First-principles data

| Crystal | Symmetry | Method | Result |
|---|---|---|---|
| Ba3ZnN | C2/m | r²SCAN+rVV10 | average volume per atom 34 Å³/atom |
| ZnMnF4 | I4_1md | r2SCAN meta-GGA | formation energy with respect to competing phases 6 meV per atom |
| W3N5H3 | R3m | HSE06 hybrid DFT | net spin moment 0.0 μB per atom |
| K2PtBr4 | P4/mmm | DFT (PBE) | net spin moment 0.0 μB per atom |
| double perovskite Ca2FeOsO6 | - | r2SCAN meta-GGA | ρ_calc 6.18 g/cm3; formation energy with respect to competing phases -38 meV per atom; E_coh per atom 5.64 eV per atom |
| TiS | P-6m2 | r2SCAN meta-GGA | modulus of rigidity (G) 107 GPa; Young's modulus (Y) 259 GPa |
| KCuMnSe2 | Cccm | r²SCAN+rVV10 | net spin moment 0.0 μB per atom |
| Co3O(SeO4)(OH)4 | P1 | r²SCAN+U | formation energy -1.0 eV per atom |